Computed values

reaction Rh(C2H4)2(acac)* → Rh(CH3C(O)CHC(CH2)O)(C2H4)2* + H* on Rh(111) precovered with 7.6 CO per nm², 1.57 nm² cell, acac: acetylacetonate by r²SCAN+rVV10//rev-vdW-DF2 (remark: the same calculation in rev-vdW-DF2 missed its lab check on clean surfaces' barriers; any barrier to entering the layer is left out; the slab's lower magnetic state isn't used) -> energy of the transition state relative to the gas-phase reactant -1.98 eV
reaction Ru(PhEt)(chd)* → Ru(chd)* + PhEt* on Ru(10-15) precovered with 5.9 CO per nm², 1.69 nm² cell, PhEt: ethylbenzene, chd: 1,3-cyclohexadiene by RPBE//rev-vdW-DF2 -> energy of the transition state relative to the gas-phase reactant 0.56 eV
reaction Mo(CH2CHCH2)Cp(CO)2* → Mo(CH2CHCH2)Cp(CO)* + CO* on Mo(321) precovered with 1.8 CH2CHCH2 per nm², 1.67 nm² of surface per periodic cell by r²SCAN+rVV10//rev-vdW-DF2 (remark: the same calculation in rev-vdW-DF2 missed its lab check on clean surfaces' barriers; the layer rearranges into a higher form than its reference, and a lower one may exist; the search may have missed a lower arrangement of the layer) -> energy of the transition state relative to the gas-phase reactant -5.44 eV, energy of the transition state less that on the clean surface, both relative to the gas 0.41 eV
HI* → H* + I* on PF<sub>3</sub>-precovered Ir(111) (2.9 PF<sub>3</sub>/nm²), 1.03 nm² of surface per periodic cell by r²SCAN+rVV10//rev-vdW-DF2 (remark: the same calculation in rev-vdW-DF2 missed its lab check on clean surfaces' barriers; any barrier to entering the layer is left out; the saddle is mainly another motion than the bond's breaking) -> energy of the transition state relative to the gas-phase reactant -0.81 eV